Calculated properties

1. NiZrSb (P63mc, hexagonal), same cell size and shape as TiNiSb: DFT-r2SCAN calculated VBM–CBM gap 0.0 eV
2. Ti4N4At3Br (Fmm2, orthorhombic), same cell size and shape as Hf4N4At3Br: HSE06+D3(BJ) calculated VBM–CBM gap 0.2 eV
3. SiSTe (R-3m, rhombohedral), +0.75% biaxial strain parallel to (0001): HSE06+D3(BJ) calculated VBM–CBM gap 0.0 eV
4. AlCu2Mo (P63/mmc, hexagonal): HISS calculated VBM–CBM gap 0.0 eV
5. WGe2 (tungsten digermanide) (Fddd, orthorhombic): DFT-HSE06 calculated VBM–CBM gap 0.0 eV
6. AlCr2B (P63/mmc, hexagonal): DFT-PBEsol calculated VBM–CBM gap 0.0 eV
7. RuIr (P3m1): r²SCAN-L calculated VBM–CBM gap 0.0 eV
8. BaFe2Sb2 (I4/mmm): DFT-HSE06 (remark: not the ground state) calculated VBM–CBM gap 0.0 eV
9. In2La4CaSrN2 (I4/mmm, tetragonal), +3.6% axial strain in the [110] direction: OFR2 calculated VBM–CBM gap 0.0 eV
10. ZrPbSc2O6 (R3, rhombohedral): DD-r²SCANH+SOC calculated VBM–CBM gap 4.7 eV
11. Ag2K2Rb2AsP (Pm, monoclinic): r²SCAN+rVV10 calculated VBM–CBM gap 1.5 eV
12. Mg2TiGeSe6 (R3): LAK calculated VBM–CBM gap 0.2 eV